DFT results

amorphous InGaZnO4 of low density (5.53 g/cm³), O atom (bonded to 2 In, 1 Ga and 1 Zn; 3.95 Å from the defect) at an O vacancy (charge 0; the missing O was bonded to 1 In, 1 Ga and 1 Zn; nearest metals Ga at 1.6 Å, In at 1.8 Å, Zn at 1.9 Å, Zn at 3.1 Å and Zn at 3.1 Å) by r2SCAN (remark: such values missed their lab check; a learned potential made the glass; includes a lasting rearrangement of the glass) => NQCC C_Q for ¹⁷O -2.59 MHz, asymmetry parameter of the nuclear quadrupole interaction 0.61